First-principles data

When a (110) slab of CaInN in P4/nmm, no. 129 (10.2 Å thick) is calculated with DFT-PBEsol, the calculated band gap is 0.00 eV.
When a neutral F interstitial in In4GaAl2As7 in R3m (42-atom cell, from the pure elements) is calculated with DFT-r2SCAN, the E_f is -2.14 eV.
We ran DFT-PBEsol on Zn substituting for Co in Mn2Fe3Co in P3m1 (1 in 6) and found that its a-axis lattice constant is 3.948 angstrom, its length of lattice vector c is 4.837 angstrom, its average of the 8 shortest interatomic distances from the doping site is 2.461 angstrom and its lattice volume change on a per-atom basis is 0.691 %.
We ran DFT-PBEsol on Mo substituting for Fe in FeCo2Ga in Fm-3m (1 in 8) and found that its average DOS within approximately ±0.4 eV of the Fermi level is 0.610 states/eV per atom, its DOS spin polarization near EF is -17.49 %, its net spin magnetic moment per cell is 37.62 μ_B and its largest atomic spin magnetic moment is 2.806 μ_B.
When a neutral O vacancy (site 1 of 6) in In2CrMnO6 in P1 (30-atom cell) is calculated with optB88-vdW, the net spin magnetic moment per cell is 21 μ_B and the largest atomic spin magnetic moment is 4.072 μ_B.
We ran DFT (LDA) on Hf2Ti3MoSi4 in Pm, no. 6 and found that its average DOS within approximately ±0.4 eV of the Fermi level is 0.534 states/eV per atom.
When the (001) surface of Pd8GaGe2 in Immm (5.8 Å film) is calculated with DFT-HSE06, the calculated band gap is 0.00 eV.
We ran SCAN+rVV10 on a (100) slab of CaTi2Ga4 in I4/mmm, no. 139 (10.2 Å thick) and found that its average DOS within approximately ±0.2 eV of the Fermi level is 0.732 states/eV per atom.
We ran DFT-PBEsol on a (001) film of Mg6Pt5Ag (about 14 Å thick ({101} on the underlying tetragonal axes), with Zn for the outermost Mg) and found that its calculated band gap is 0.00 eV.
When SrAu2AgZn2 in P-3m1, no. 164 is calculated with optB88-vdW, the mean atomic volume is 21.2 A^3/atom.
When a (111) slab of Ti6Al2C in Fm-3m, no. 225 (14.1 Å thick) is calculated with DFT (LDA), the total magnetic moment per atom is 0.00 Bohr magnetons per atom.
When a (100) slab of V7Pt in I4/mmm, no. 139 (8.4 Å thick) is calculated with DFT-HSE06, the calculated band gap is 0.00 eV.